Y4Zr2CN5 in C2/m, monoclinic was studied in r2SCAN, where its average distance between N and its 6 nearest neighbours equals 2.408 Å and its average distance between C and its 6 nearest neighbours equals 2.411 Å.